DFT results

With transition-state theory with Eckart tunneling on PBE0-D3(BJ)//ωB97X-D3(BJ), we obtain for the ligand-exchange pathway from SiHCl3 + SiH4 to SiH2Cl2 + SiH3Cl in the gas phase (remark: not checked against measurements) a base-10 logarithm of the limiting high-pressure rate constant k_∞ in cm³ molecule⁻¹ s⁻¹ at 100 °C of -37.5, a base-10 logarithm of the limiting high-pressure rate constant k_∞ in cm³ molecule⁻¹ s⁻¹ at 200 °C of -32.2, a base-10 logarithm of the limiting high-pressure rate constant k_∞ in cm³ molecule⁻¹ s⁻¹ at 300 °C of -28.8 and a base-10 logarithm of the limiting high-pressure rate constant k_∞ in cm³ molecule⁻¹ s⁻¹ at 400 °C of -26.3.